- LaYO2(O2) (Cm): DFT (r2SCAN) lattice thermal conductivity along the most conductive direction at 300 K (BTE, r2SCAN) 9.36 W/(m·K)
- Y2ZrS5 (No. 62): r2SCAN+rVV10 with the gap of HSE06, with independent particles largest principal static electronic refractive index n(0) 2.86, effective single-oscillator energy 5.2 eV
- Mn3Co3Sb4Te2 (No. 164): DFT (r2SCAN) E_f -0.23 eV atom⁻¹
- wurtzite LaN: DFT (r2SCAN) total magnetic moment per atom 0.00 μB/atom
- CuTeCl5 (No. 5), temperature: 300, bands: hse06, carriers: electrons, doping: 19: strained cells' stresses (r2SCAN+U+rVV10) longitudinal modulus used as AMSET input 32 GPa
- Pt3B2 (No. 167): DFT (r2SCAN) r2SCAN resistivity of a square wire of width 8 nm at 300 K 29.0 micro-ohm cm
- CdGa4ON4 (No. 36): DD-r2SCANH with spin-orbit coupling bandgap difference (lowest direct − fundamental, DD-r2SCANH) 0.00 eV
- MgSi10C10(11-23) (No. 160): DFT (r2SCAN) (remark: may be polar) surface energy 3.07 J/m2